First-principles data

Pd diffusion along the coincidence interface of Ru(0001) with Ti-terminated TiN(111), coincidence-site match of 16:13 surface cells, θ = 13.9°, TiN strain 0.3%, 0.3%; DFT-PBEsol (remark: the same calculation in r2SCAN missed its lab check; an idealized interface); relative energy of substitutional Pd, referenced to the most stable Pd state there: 0.00 eV; relative energy of the substitutional Pd–vacancy pair on Ru sites, referenced to the most stable Pd state there: 1.67 eV